* cubic Y2O3 (space group Ia-3), Al migration by the interstitial mechanism, path: the lowest for long-range travel, charge +1: r2SCAN (remark: a rival form or path lies close; not checked against measurements) lowest principal value of the saddle's elastic dipole less the ground state's orientation average (positive if it expands the crystal) -0.9 eV, middle principal value of the saddle's elastic dipole less the ground state's orientation average (positive if it expands the crystal) 4.0 eV, highest principal value of the saddle's elastic dipole less the ground state's orientation average (positive if it expands the crystal) 15.6 eV
* tetragonal germania, S_{i} migration, path: the lowest for long-range travel along one line, charge +2: PBEsol (remark: a rival form or path lies close; not checked against measurements) lowest principal value of the saddle's elastic dipole less the ground state's orientation average (positive if it expands the crystal) -17.2 eV, middle principal value of the saddle's elastic dipole less the ground state's orientation average (positive if it expands the crystal) -6.1 eV, highest principal value of the saddle's elastic dipole less the ground state's orientation average (positive if it expands the crystal) 18.5 eV
* WC-type tantalum nitride, Zr–vacancy pair moving on the Ta sublattice, path: the lowest for long-range travel: PBEsol (remark: a rival form or path lies close; not checked against measurements) lowest principal value of the saddle's elastic dipole less the ground state's orientation average (positive if it expands the crystal) -1.2 eV, middle principal value of the saddle's elastic dipole less the ground state's orientation average (positive if it expands the crystal) 1.1 eV, highest principal value of the saddle's elastic dipole less the ground state's orientation average (positive if it expands the crystal) 19.0 eV
* cubic BAs (space group F-43m), Zr migration by the interstitial mechanism, path: the lowest for long-range travel, charge 0: r2SCAN (remark: a doubtful electronic state; not checked against measurements) lowest principal value of the saddle's elastic dipole less the ground state's orientation average (positive if it expands the crystal) -2.6 eV, middle principal value of the saddle's elastic dipole less the ground state's orientation average (positive if it expands the crystal) 4.0 eV, highest principal value of the saddle's elastic dipole less the ground state's orientation average (positive if it expands the crystal) 20.4 eV